Simulation summary

We ran MACE-MPA-0 (machine-learned potential) on Zr₂VCN₂ (space group No. 107) and found that its formation energy is -1.17 eV/atom.
We ran SevenNet-0 (machine-learned potential) on Zn₃Sb₂ (space group No. 137) and found that its formation energy is -0.01 eV/atom. As measured, Zn3Sb2 (phase not stated) has a formation enthalpy of -30.5 kJ/mol (298 K).
When TiTa₂CN₂ (space group No. 6) is calculated with MACE-MPA-0 (machine-learned potential), the formation energy is -0.84 eV/atom.
We ran LDA on VW₃S₇Se (space group No. 156) (remark: doubtful: it includes the strain energy of another functional's geometry) and found that its formation energy is -1.13 eV/atom.
When Au2Ag3In5Bi2 (space group Cm) is calculated with GGA-PBEsol, the formation energy is 0.01 eV/atom.
We ran SCAN on Zr₂SrPbO₆ (space group No. 123) (remark: doubtful: it includes the strain energy of another functional's geometry) and found that its formation energy is -3.18 eV/atom.
When AuGaO3 (space group C2/c) is calculated with GGA-PBE, the formation energy is -0.81 eV/atom.
We ran LDA on AlScIn₂N₄ (space group No. 8) (remark: doubtful: it includes the strain energy of another functional's geometry) and found that its formation energy is -1.11 eV/atom.
We ran LDA on Al6N5Sb (space group P3m1) (remark: doubtful: it includes the strain energy of another functional's geometry) and found that its formation energy is -1.38 eV/atom.
We ran GGA-PBE on NbTaN₂ (space group No. 174) and found that its formation energy is -1.19 eV/atom.
We ran GGA-PBE on MgSiN₂ (space group No. 156) and found that its formation energy is -0.82 eV/atom.
When TaSbO5 (space group I4mm) is calculated with LAK (remark: doubtful: it includes the strain energy of another functional's geometry), the formation energy is -2.21 eV/atom.
We ran GGA-PBE on VTiSi₄ (space group No. 38) (remark: doubtful: it includes the strain energy of another functional's geometry) and found that its formation energy is -0.39 eV/atom.
When V₄HfN₅ (space group No. 87) is calculated with LAK, the formation energy is -1.27 eV/atom.
We ran r²SCAN on Zr3Si3N8 (space group P-6) (remark: doubtful: it includes the strain energy of another functional's geometry) and found that its formation energy is -1.31 eV/atom.
When InTe (space group P63/mmc) is calculated with r²SCAN (remark: doubtful: it includes the strain energy of another functional's geometry), the formation energy is -0.37 eV/atom. Experiment gives InTe (I4/mcm) a formation enthalpy of -17.2 kcal/mol, or -0.373 eV/atom (298 K).
We ran PW91 on FeNi (space group R-3m) and found that its formation energy is -0.01 eV/atom.
When LuScMgO₄ (space group No. 107) is calculated with SevenNet-l3i5 (machine-learned potential), the formation energy is -2.95 eV/atom.
When InAl₂N₃ (space group No. 164) is calculated with GGA-PBEsol, the formation energy is -0.72 eV/atom.
When ReMo₂WS₈ (space group No. 25) is calculated with optB88-vdW, the formation energy is -0.92 eV/atom.
When zinc blende WN is calculated with GGA-PBEsol, the formation energy is 0.07 eV/atom. As measured, WN (δ, WC-type, P-6m2) has a formation enthalpy of -24.5 kJ/mol, or -0.127 eV/atom (298 K).
We ran GGA-PBE on Ga₃Al₅Au₄ (space group No. 111) (P4̄2m ordered phase, 58% dissimilar pairs) and found that its formation energy is -0.35 eV/atom.
We ran LDA on ZnSnTe₂ (space group No. 187) and found that its formation energy is -0.08 eV/atom.
We ran LAK on CuIn2 (space group C2/m) (remark: doubtful: it includes the strain energy of another functional's geometry) and found that its formation energy is 0.14 eV/atom.
When Zn₆MnV (space group No. 123) is calculated with MACE-MPA-0 (machine-learned potential), the formation energy is -0.03 eV/atom.
We ran r²SCAN on Ca6AuSiN2 (space group Fm-3m) and found that its formation energy is -0.82 eV/atom.
We ran GGA-PBEsol on TaLiS₃ (space group No. 38) and found that its formation energy is -0.83 eV/atom.
We ran r²SCAN on Mo₅HfN₆ (space group No. 12) (remark: doubtful: it includes the strain energy of another functional's geometry) and found that its formation energy is -0.71 eV/atom.
We ran WC on Co₄YB (space group No. 191) (magnetic ordering: ferromagnetic) and found that its formation energy is -0.33 eV/atom.
When WAs2 (space group I4/mmm) is calculated with GGA-PBE (remark: doubtful: it includes the strain energy of another functional's geometry), the formation energy is 0.25 eV/atom.
When GaInAl₂O₆ (space group No. 146) is calculated with MACE-MPA-0 (machine-learned potential), the formation energy is -2.47 eV/atom.
When PtVTe₄ (space group No. 10) is calculated with r²SCAN (remark: doubtful: it includes the strain energy of another functional's geometry), the formation energy is -0.39 eV/atom.